Simulation summary

According to PBEsol ΔSCF on HSE06 geometries, a Si atom (bonded to 2 Si at 2.37 Å and 1 Ge at 2.56 Å; 2.0 Å from the defect's centre; 0.8 Å into the Si from the interface) at a Si vacancy (charge 0; 0.7 Å into the Si0.5Ge0.5 from the interface) in a stack of fully strained Si0.5Ge0.5 epilayer on (001)-oriented silicon (remark: atoms' shifts narrowly missed their lab check; one small model of the interface; the frozen core made Si's shifts 12% too large in test molecules; includes this model's interface dipole) has a core-level Si 2p binding-energy shift (relative to the mean line inside the Si0.5Ge0.5 without the defect) of 0.04 eV, an initial-state part of the Si 2p shift (relative to the mean line inside the Si0.5Ge0.5 without the defect) of 0.41 eV and a final-state (screening) part of the Si 2p shift (relative to the mean line inside the Si0.5Ge0.5 without the defect) of -0.37 eV.
According to ωB97M-V//r²SCAN+rVV10, the ligand transfer F* + B(CH3)3 → CH3* + BF(CH3)2, which hands CH3 to a top In atom (originally bonded to 6 F) on InF3(01-12) (1.17 nm² cell) (remark: not checked against measurements) has an energy of the most strongly bound state found (relative to the separated reactants) of -1.10 eV and a reaction energy (from the most strongly bound state found to the separated products) of 1.10 eV.
At the PBEsol on HSE06 geometries level, an O vacancy (charge -2; 5.9 Å into the monoclinic HfO2 from the interface; nearest its centre are Hf at 1.8 Å, Hf at 1.9 Å and Hf at 2.0 Å) in a stack of monoclinic HfO2(001) on amorphous SiO2 (remark: atoms' shifts narrowly missed their lab check; one small model of the interface) shows an initial-state Hf 4f binding-energy shift caused by the defect (one atom 1.8 Å from the defect's centre) of -0.73 eV, an initial-state Hf 4f binding-energy shift caused by the defect (one atom 1.9 Å from the defect's centre) of -0.40 eV, an initial-state Hf 4f binding-energy shift caused by the defect (one atom 2.0 Å from the defect's centre) of -0.84 eV, an initial-state O 1s binding-energy shift caused by the defect (one atom 2.5 Å from the defect's centre) of -0.22 eV, an initial-state O 1s binding-energy shift caused by the defect (one atom 2.6 Å from the defect's centre) of -0.14 eV and an initial-state O 1s binding-energy shift caused by the defect (one atom 2.7 Å from the defect's centre) of -0.20 eV.
At the RPBE//rev-vdW-DF2 level, the reaction Ir(MeCp)(chd)* → Ir(MeCp)* + chd* on Ir(211) (chd: 1,3-cyclohexadiene) (remark: an adsorbate's ring lies on the surface, and has nearly left its metal; DFT didn't follow the whole path; an earlier saddle may be higher) shows an activation barrier from the adsorbed reactant of 0.52 eV.
At the HSE06 level, an O vacancy with added N near the interface of La-doped HfO2/SiO2 on Si(001) (0.2 Å into amorphous HfO2 from interface 2, the first SiO2/HfO2 interface) (remark: one site in one model; this method missed its lab check) shows an isotropic N-14 hyperfine coupling of the atom with the most spin (charge state 0) of 21.3 MHz.
According to PBEsol on HSE06 geometries, a Mg–Ga defect pair (Mg(In)–Ga(In)) in bixbyite indium oxide (#206) (charge 0, spin 1/2, on the In site with 6 O at a mean 2.18 Å and the In site with 6 O at a mean 2.19 Å, about C1 symmetry, nucleus: Ga with 6 O at 2.00 to 2.15 Å, part of the defect, 2.15 Å from the atom with the most spin) (remark: a lower, rearranged state exists; the isotropic part lacks core polarization) has an isotropic ⁶⁹Ga hyperfine coupling a of -46.0 MHz and an axial ⁶⁹Ga hyperfine coupling b (A∥ = a + 2b) of -0.58 MHz.
At the r2SCAN level, an In atom (neighbours O at 2.08, 2.09 and 2.16 Å; H at 1.73 Å; nearest metal In at 3.35 Å; 1.73 Å from the defect) at an O vacancy holding one H (charge +1; as H on metal; the missing O was bonded to 4 In; nearest metals In at 2.0 Å, In at 2.5 Å, In at 2.6 Å, In at 3.4 Å and In at 4.2 Å) in amorphous In-Ga-Zn oxide (In:Ga:Zn = 10:1:1) (remark: such values missed their lab check, which had only other elements; a learned potential made the glass) shows a quadrupole coupling C_Q of ¹¹⁵In of -403 MHz and a field-gradient asymmetry η of 0.65.
According to r²SCAN on r²SCAN+rVV10 geometries, an isolated slab of 6 cation layers cleaved from bulk rutile TiO2 (P42/mnm) along the (101) plane (2×1 cell, 1 × (O → 2 Cl) on each face, 50 Å² cell) (remark: not checked against measurements; these methods wrongly put other TiO2 phases below rutile) has an energy relative to the bulk rutile (P42/mnm) phase and free HCl and H2O at 0 K of 202.0 meV per cation.
According to LAK on r²SCAN geometries, an O atom (bonded to 1 In and 2 Ga; 3.71 Å from the defect) at an O vacancy (charge +2; the missing O was bonded to 1 In and 2 Ga; nearest metals In at 2.0 Å, Ga at 2.3 Å, Ga at 2.5 Å, Ga at 3.5 Å and Ga at 3.7 Å) in amorphous InGaZnO_x (In/Ga/Zn molar ratio 2/3/1) (remark: such values missed their lab check; a learned potential made the glass; includes a lasting rearrangement of the glass) has a quadrupole coupling C_Q of ¹⁷O of 4.79 MHz.
At the G0W0@ωB97X-D3(BJ)//ωB97X-D3(BJ) level, gaseous CF3CF=CH2 (name: 2,3,3,3-tetrafluoropropene) shows a binding energy of occupied level 7 (counted from the highest, with levels of like energy grouped) of 16.9 eV, a binding energy of occupied level 8 (counted from the highest, with levels of like energy grouped) of 17.1 eV, a binding energy of occupied level 9 (counted from the highest, with levels of like energy grouped) of 17.5 eV and a binding energy of occupied level 10 (counted from the highest, with levels of like energy grouped) of 17.7 eV.
According to r2SCAN, ruthenium dioxide (#136) (rutile-type structure, shear on (010) along [001], other stresses relaxed) (remark: run without spin, though a magnetic state lies lower at the highest stress; past the peak, where the crystal may have given way; past the first instability in r2SCAN) has a true shear stress (at 27.6% shear strain) of 25.5 GPa.
According to r²SCAN ΔSCF, a Ga atom (neighbours O at 1.80, 1.85, 1.85 and 1.91 Å; nearest metal Zn at 2.85 Å; 2.08 Å from the defect) at an O vacancy (charge +2; the missing O was bonded to 3 Ga and 1 Zn; nearest metals Ga at 2.1 Å, Ga at 2.3 Å, Ga at 2.3 Å, Zn at 2.4 Å and Ga at 3.0 Å) in amorphous InGaZnO_x (In/Ga/Zn molar ratio 1/3/2) (remark: not checked against measurements; a learned potential made the glass; without the cell's charged background, about 0.2 eV higher per unit of positive charge) has a core-level Ga 2p binding-energy shift (relative to its element's mean in the defect-free film) of 0.68 eV.